formula & space group & system & theory & calculated band gap [eV] \\
\hline
SrAs$_{2}$Se$_{3}$S & P1, triclinic & P1 chemical order, 59% hetero-pairs & PBEsol & 0.84 \\